Computed values

α-Al2O3 (R-3c), zinc–carbon defect pair (Zn_Al–C_O), charge 0, spin 1/2, about C1 symmetry, nucleus: Al with 6 O at 1.83 to 1.98 Å, 2.89 Å from the atom with the most spin | PBEsol on HSE06 geometries (remark: this charge is never the stable one; the sign means little, as η is near 1) | ²⁷Al quadrupolar coupling constant: 3.55 MHz
AlN, hafnium–beryllium defect pair (Hf_Al–Be_Al), charge -1, spin 1/2, about C1 symmetry, nucleus: Al with 4 N at 1.87 to 1.90 Å, 5.36 Å from the atom with the most spin | PBEsol on HSE06 geometries | ²⁷Al quadrupolar coupling constant: 2.24 MHz | local spin population from Voronoi analysis: 0.008 electrons
rutile (TiO2), hydrogen–aluminum defect pair (H_i–Al_Ti), charge -1, spin 1/2, about C1 symmetry, nucleus: Al with 6 O at 1.87 to 1.97 Å, part of the defect, 3.49 Å from the atom with the most spin | DD-PBE0 on HSE06 geometries (remark: the sign means little, as η is near 1) | ²⁷Al quadrupolar coupling constant: 3.31 MHz